DFT results

With HSE06+D3(BJ), we obtain for Se3S (P1) (remark: doubtful: it includes the strain energy of another functional's geometry) an alloy formation energy referenced to the C2221 phases of selenium and sulfur of 19.97 meV per atom.